Computed values

Sc3GeN (space group P4/mbm), (101) surface, 7.1 Å film / r²SCAN / mean distance to the nearest neighbour: 2.221 Å / distance between the film's outermost nuclei: 6.597 Å / shortest distance between two atoms: 1.948 Å
Hf$_{3}$CuC (space group Cmcm), (1 1 0) slab, thickness t = 12.6 Å / r²SCAN / mean distance to the nearest neighbour: 2.307 Å / distance between the film's outermost nuclei: 11.56 Å / shortest distance between two atoms: 2.078 Å
Nb2IrCo3 (space group P63/mmc), (10-10) surface, 8.2 Å film / r²SCAN / mean distance to the nearest neighbour: 2.433 Å / distance between the film's outermost nuclei: 6.884 Å / shortest distance between two atoms: 2.193 Å
LaCuIn (space group P$\bar{6}$2m), (10$\bar{1}$0) slab, thickness t = 12.9 Å / r²SCAN / mean distance to the nearest neighbour: 2.895 Å / distance between the film's outermost nuclei: 11.68 Å / shortest distance between two atoms: 2.781 Å
La2RhSn4 (space group Amm2), (010) surface, 11.5 Å film / r²SCAN / mean distance to the nearest neighbour: 2.853 Å / distance between the film's outermost nuclei: 9.915 Å / shortest distance between two atoms: 2.556 Å
EuIrSn$_{2}$ (space group Cmcm), (0 0 1) slab, thickness t = 7.5 Å / PBEsol / mean distance to the nearest neighbour: 2.753 Å / distance between the film's outermost nuclei: 6.585 Å / shortest distance between two atoms: 2.662 Å
HgMgTe$_{2}$ (space group R3m), (11$\bar{2}$0) slab, thickness t = 6.9 Å / r²SCAN / mean distance to the nearest neighbour: 2.765 Å / distance between the film's outermost nuclei: 5.087 Å / shortest distance between two atoms: 2.739 Å
Ag2HgGeSSe3 (space group Cm), (010) surface, 16.6 Å film / HSE06 / mean distance to the nearest neighbour: 2.405 Å / distance between the film's outermost nuclei: 16.61 Å / shortest distance between two atoms: 2.238 Å
Rh$_{4}$NiIn$_{5}$ (space group P4/mmm), (1 0 1) slab, thickness t = 9.2 Å / r²SCAN / mean distance to the nearest neighbour: 2.662 Å / distance between the film's outermost nuclei: 8.638 Å / shortest distance between two atoms: 2.562 Å
SrMgLaIn, film with its surfaces parallel to the (110) planes, about 14 Å thick, with lead in place of the outermost indium / PBEsol / mean distance to the nearest neighbour: 3.330 Å / height between the outermost atoms: 11.64 Å / distance from a replaced site to the nearest atom of the rest of the film: 3.200 Å
YHfSb (space group P4/nmm), (001) surface, 8.1 Å film / r²SCAN / mean distance to the nearest neighbour: 3.047 Å / distance between the film's outermost nuclei: 5.187 Å / shortest distance between two atoms: 3.030 Å
Cd$_{4}$SSe$_{2}$Te (space group I$\bar{4}$2m), (1 0 0) slab, thickness t = 12.2 Å / HSE06 / mean distance to the nearest neighbour: 2.550 Å / distance between the film's outermost nuclei: 10.08 Å / shortest distance between two atoms: 2.394 Å
FeRhS4 (space group P21/c), (010) surface, 8.2 Å film / PBEsol / mean distance to the nearest neighbour: 2.183 Å / distance between the film's outermost nuclei: 6.726 Å / shortest distance between two atoms: 2.099 Å
HfSnS4 (space group Pmc21), sheet, 3 layers / HSE06+D3 / mean distance to the nearest neighbour: 2.534 Å / height between the outermost atoms: 15.19 Å / mean spacing of the layers: 6.144 Å
KLaNb$_{2}$O$_{6}$ (space group I$\bar{4}$2m), (1 0 0) slab, thickness t = 11.3 Å / r²SCAN / mean distance to the nearest neighbour: 2.091 Å / distance between the film's outermost nuclei: 10.52 Å / shortest distance between two atoms: 1.899 Å
Sc$_{3}$ZnN (space group R$\bar{3}$c), (10$\bar{1}$0) slab, thickness t = 3.5 Å / r²SCAN / mean distance to the nearest neighbour: 2.170 Å / distance between the film's outermost nuclei: 2.950 Å / shortest distance between two atoms: 1.997 Å
LaNiGa$_{3}$ (space group I$\bar{4}$m2), (1 0 0) slab, thickness t = 8.4 Å / r²SCAN / mean distance to the nearest neighbour: 2.545 Å / distance between the film's outermost nuclei: 7.209 Å / shortest distance between two atoms: 2.379 Å
Mo$_{2}$IrNiGe$_{2}$ (space group P$\bar{4}$m2), (0 0 1) slab, thickness t = 6.3 Å / r²SCAN / mean distance to the nearest neighbour: 2.622 Å / distance between the film's outermost nuclei: 4.050 Å / shortest distance between two atoms: 2.620 Å
HfZrN (space group P3m1), (11-20) surface, 8.1 Å film / r²SCAN / mean distance to the nearest neighbour: 2.148 Å / distance between the film's outermost nuclei: 6.476 Å / shortest distance between two atoms: 2.068 Å
beta-Ag$_{2}$CdI$_{4}$ (space group I$\bar{4}$2m), (1 0 1) slab, thickness t = 11.3 Å / HSE06 / mean distance to the nearest neighbour: 2.785 Å / distance between the film's outermost nuclei: 10.43 Å / shortest distance between two atoms: 2.745 Å
TiPdP, film with its surfaces parallel to the (001) planes, slab thickness of about 11 Å, indexed in the ordered cell, Ti atoms nearest the surface replaced with Hf / PBEsol / mean distance to the nearest neighbour: 2.456 Å / height between the outermost atoms: 9.746 Å / distance from a replaced site to the nearest atom of the rest of the film: 2.588 Å
Mn (space group Pm$\bar{3}$n), (1 1 0) slab, thickness t = 8.5 Å / PBEsol (remark: doubtful) / mean distance to the nearest neighbour: 2.262 Å / distance between the film's outermost nuclei: 7.852 Å / shortest distance between two atoms: 2.167 Å
TaCo2Ni (space group R-3m), (0001) surface, 6.2 Å film / PBEsol / mean distance to the nearest neighbour: 2.516 Å / distance between the film's outermost nuclei: 4.147 Å / shortest distance between two atoms: 2.510 Å
TiHg, film with its surfaces parallel to the (101) planes, about 14 Å thick, with cadmium in place of the outermost mercury / PBEsol (remark: doubtful) / mean distance to the nearest neighbour: 2.829 Å / height between the outermost atoms: 12.26 Å / distance from a replaced site to the nearest atom of the rest of the film: 2.912 Å